LaIrGe₂ (Cmcm), (001) surface, 8.7 Å thick | rev-vdW-DF2 | D(E) averaged from about 0.2 eV below to about 0.2 eV above EF 0.623 states/eV per atom
Pt2NiSi4 (R-3m), (11-20) surface, 7.5 Å film | HISS | D(E) averaged from about 0.2 eV below to about 0.2 eV above EF 0.290 states/eV per atom
scandium monoarsenide, (001)-cut slab, t ≈ 14 Å, outermost Sc atoms replaced with Y | HSE06 | D(E) averaged from about 0.2 eV below to about 0.2 eV above EF 0.071 states/eV per atom
Ta₅W₄Al (P4/mmm) | GAM | D(E) averaged from about 0.2 eV below to about 0.2 eV above EF 0.590 states/eV per atom
Fe₃PtNi₂ (P4/mmm), (110) surface, 5.5 Å thick | PBEsol | D(E) averaged from about 0.2 eV below to about 0.2 eV above EF 1.049 states/eV per atom | largest local magnetic moment (spin contribution) 3.068 μ_B
YCuSi (P63/mmc), (11-20) surface, 8.2 Å film | LDA | D(E) averaged from about 0.2 eV below to about 0.2 eV above EF 0.478 states/eV per atom
MgZr2N (R3m), (11-20) surface, 8.2 Å film | r2SCAN | D(E) averaged from about 0.2 eV below to about 0.2 eV above EF 0.747 states/eV per atom
YZr₂Ga (Cmcm) | PBEsol | D(E) averaged from about 0.2 eV below to about 0.2 eV above EF 1.032 states/eV per atom | G_Hill 31.17 GPa | polycrystalline Young's modulus (Hill) 82.74 GPa | isotropic Poisson ratio (VRH) 0.327 | longitudinal sound speed in the polycrystalline material 4.410 km/s | aggregate shear-wave velocity VS 2.235 km/s
Mg₂GaAl₂ (P2/m), (100) surface, 13.0 Å thick | PBEsol | D(E) averaged from about 0.2 eV below to about 0.2 eV above EF 0.408 states/eV per atom
NiZnAl₄ (I4₁/amd), (110) surface, 10.2 Å thick | PBEsol | D(E) averaged from about 0.2 eV below to about 0.2 eV above EF 0.425 states/eV per atom
RuCo₄Al₅ (P4/mmm), (101) surface, 11.2 Å thick | PBEsol | D(E) averaged from about 0.2 eV below to about 0.2 eV above EF 0.631 states/eV per atom | spin polarization around the Fermi energy -16.83 % | largest local magnetic moment (spin contribution) 1.465 μ_B
Ir₈Pt (I4/mmm), (100) surface, 8.1 Å thick | r2SCAN | D(E) averaged from about 0.2 eV below to about 0.2 eV above EF 1.161 states/eV per atom
Hf5CN4 (C2/m), (110) surface, 9.1 Å film | r2SCAN+SOC | D(E) averaged from about 0.2 eV below to about 0.2 eV above EF 0.319 states/eV per atom
FePd₆Zn₅ (C2/m), (100) surface, 13.0 Å thick | r2SCAN | D(E) averaged from about 0.2 eV below to about 0.2 eV above EF 0.381 states/eV per atom | spin polarization around the Fermi energy -31.55 % | largest local magnetic moment (spin contribution) 3.386 μ_B
ScIrGa2 (P21/m), (001) surface, 14.4 Å film | HSE06 | D(E) averaged from about 0.2 eV below to about 0.2 eV above EF 0.403 states/eV per atom
ZrTa₂N (P4/nmm), (100) surface, 6.6 Å thick | BEEF-vdW | D(E) averaged from about 0.2 eV below to about 0.2 eV above EF 0.857 states/eV per atom
Nb4VIr5 (P4/mmm), (110) surface, 6.0 Å film | r2SCAN+SOC | D(E) averaged from about 0.2 eV below to about 0.2 eV above EF 0.968 states/eV per atom
FePt2 (P-62m), (10-10) surface, 6.4 Å film | HSE06 | D(E) averaged from about 0.2 eV below to about 0.2 eV above EF 0.391 states/eV per atom | spin polarization around the Fermi energy -37.88 % | largest local magnetic moment (spin contribution) 3.739 μ_B
CrIr (P4/mmm), (110) surface, 16.8 Å thick | r2SCAN (remark: doubtful: the cells may be in different spin or electronic states, so their differences needn't come from the stated change) | D(E) averaged from about 0.2 eV below to about 0.2 eV above EF 0.947 states/eV per atom
Sc₄CP₂ (Pbam), (010) surface, 10.3 Å thick | vdW-DF3-opt2 | D(E) averaged from about 0.2 eV below to about 0.2 eV above EF 0.928 states/eV per atom
RuAl₈ (I4/mmm), (101) surface, 14.2 Å thick | PBEsol | D(E) averaged from about 0.2 eV below to about 0.2 eV above EF 0.443 states/eV per atom
AgIn5Sb (I4mm), (100) surface, 8.2 Å film | PBEsol (remark: doubtful: the cells may differ in a second way, such as a distortion that only some of them made, so their differences needn't come from the stated change) | D(E) averaged from about 0.2 eV below to about 0.2 eV above EF 0.490 states/eV per atom
La4Sc, (110) film, about 8 Å thick ({100} on the underlying cubic axes) | vdW-DF-cx | D(E) averaged from about 0.2 eV below to about 0.2 eV above EF 1.648 states/eV per atom
NiCu (R3̄m), (101̄1) surface, 6.4 Å thick | LDA | D(E) averaged from about 0.2 eV below to about 0.2 eV above EF 1.215 states/eV per atom | spin polarization around the Fermi energy -68.95 % | largest local magnetic moment (spin contribution) 0.564 μ_B